Computed values

## Ta6NbIr in Cmmm
r2SCAN results
abs. cross section per particle volume (small sphere in water, 400–700 nm): 13 μm²/μm³
abs. cross section per particle volume (small sphere in water, 700–1350 nm): 3.7 μm²/μm³

## LiMn2F6 in C2
r²SCAN+U results
Curie temperature T_C: 27 K
T_MFA: 69 K
Weiss temperature: 67 K
bandwidth of the spin-wave dispersion: 16 meV
spin-wave stiffness coefficient: 5.6 meV Å²
exchange stiffness A: 0.19 pJ/m

## Mg3In2Sn4 in C2/m
r2SCAN results
ω_p: 6.50 eV
v_F,rms: 9.72 ×10⁵ m/s
bulk resistivity × electron mean free path: 11.9 ×10⁻¹⁶ Ω m²
smallest intraband plasma frequency: 6.34 eV
ħω_p (max): 6.69 eV
best-axis ρλ: 11.3 ×10⁻¹⁶ Ω m²

## Fe2V3Sb(PO4)6 in P1
r²SCAN+U results
closest P–O contact distance: 1.49 angstrom
closest V–O contact distance: 1.92 angstrom
closest Sb–O contact distance: 1.93 angstrom
closest Fe–O contact distance: 2.08 angstrom

## Zr3Ir2CuAl3 in P-62m
r2SCAN results
perceptual lightness L*: 80
CIELAB a* (+ red, − green): -1
yellowness (b*): 3
chroma (C*_ab): 3

## mullite-type BiMn2O5
r²SCAN+U results
bismuth 6s occupation number per atom: 1.8
Bi 6s-band center vs. VBM (occupied states): -8.25 eV
bismuth 6p occupation number per atom: 1.2
Bi 6p-band center vs. VBM (occupied states): -4.30 eV
manganese 3d occupation number per atom: 4.8
Mn 3d-band center vs. VBM (occupied states): -3.95 eV

## CsMo3O8 in P-3m1
r²SCAN+U shifted to the HSE06 gap results
RI (long-wavelength limit): 2.04
high-frequency dielectric constant: 4.16
RI at 589 nm: 2.25
static electronic birefringence: 0.041
589 nm birefringence: 0.153
absorption threshold for vertical transitions at α = 1 μm⁻¹: 2.41 eV

## La2Pt4AuGa3 in P-4m2
r2SCAN results
optical reflectivity R at 450 nm: 42 %
optical reflectivity R at 550 nm: 48 %
optical reflectivity R at 633 nm: 52 %
optical reflectivity R at 650 nm: 54 %

## Sc4Pd2Zn5 in P2/m
r2SCAN results
interband imaginary permittivity ε″ at 0.5 eV: 123
interband imaginary permittivity ε″ at 0.75 eV: 59
interband imaginary permittivity ε″ at 1 eV: 39
interband imaginary permittivity ε″ at 1.25 eV: 28
interband imaginary permittivity ε″ at 1.5 eV: 21
interband imaginary permittivity ε″ at 2 eV: 12

## Sr2Cu4SbAs3 in P-4m2
r2SCAN results
copper 3d occupation number per atom: 9.8
occupied Cu 3d band center relative to the Fermi level: -3.08 eV
antimony 5s occupation number per atom: 1.8
occupied Sb 5s band center relative to the Fermi level: -9.60 eV
antimony 5p occupation number per atom: 3.8
occupied Sb 5p band center relative to the Fermi level: -3.67 eV

## Ni4RhZn5 in P4/mmm
r2SCAN results
nickel 3d occupation number per atom: 9.1
occupied Ni 3d band center relative to the Fermi level: -1.76 eV
rhodium 4d occupation number per atom: 8.8
occupied Rh 4d band center relative to the Fermi level: -2.21 eV
zinc 3d occupation number per atom: 10
occupied Zn 3d band center relative to the Fermi level: -7.30 eV

## BaZr(IO3)6 in P-1
r2SCAN results
n-type DOS effective mass: 2.9 m_e
electron effective density of states (Nc) at 300 K: 1.2e+20 cm^-3
energy separation between the two lowest conduction bands: 0.01 eV
valence-band hole effective mass: 15 m_e
valence-band density-of-states effective mass: 9.8 m_e
effective density of states in the valence band at 300 K: 7.7e+20 cm^-3

## CaRu2GeC in Cmcm
r2SCAN results
closest Ru–C contact distance: 1.83 angstrom
closest Ru–Ge contact distance: 2.52 angstrom
closest Ca–C contact distance: 2.73 angstrom

## AgPtRhO4 in Imma
r2SCAN results
ratio of bulk modulus to shear modulus: 4.29
longitudinal speed of sound: 4.96 km s⁻¹
S-wave velocity V_S: 2.09 km s⁻¹
Debye velocity: 2.37 km s⁻¹
T_D: 303 K
κ_min: 0.94 W/(m K)

## LiBH3 in C2/m
r2SCAN results
closest B–H contact distance: 1.23 angstrom
closest Li–H contact distance: 2.00 angstrom

## Sr2Fe(BO3)2 in C2/m
r²SCAN+U results
density ρ: 4.53 g/cm3

## MgGeP in R-3m
r2SCAN results
product of resistivity and electron mean free path along the least favourable axis: 576 ×10⁻¹⁶ Ω m²

## CuTaTe3 in Pnma
r²SCAN+rVV10 results
copper 3d occupation number per atom: 9.7
occupied Cu 3d band center relative to the Fermi level: -3.21 eV
tantalum 5d occupation number per atom: 4.0
occupied Ta 5d band center relative to the Fermi level: -2.97 eV
tellurium 5s occupation number per atom: 1.8
occupied Te 5s band center relative to the Fermi level: -11.63 eV

## FrK4I5 in Immm
r²SCAN+rVV10 results
average net Bader charge per Fr atom: 0.80 e
average net Bader charge per K atom: 0.84 e
average net Bader charge per I atom: -0.83 e

## LiZrCoGe in F-43m
r2SCAN results
valence-band separation E_v1 − E_v2: 0.00 eV

## C13H12N4O9S in P-1
r²SCAN+rVV10 results
E_f: -0.34 eV/atom

## CaGa4 in C2/m
r2SCAN results
perceptual lightness L*: 82
CIELAB a* (+ red, − green): 0.00
yellowness (b*): -4
chroma (C*_ab): 4

## Tl3LaTm2Te6 in C2/m
r²SCAN+rVV10 results
closest Tm–Te contact distance: 3.05 angstrom
closest La–Te contact distance: 3.19 angstrom
closest Tl–Te contact distance: 3.37 angstrom

## BaCaMg2Pd in P4/mmm
r2SCAN results
real part of the dielectric function at 633 nm: -2.4
imaginary permittivity ε″ at 633 nm: 13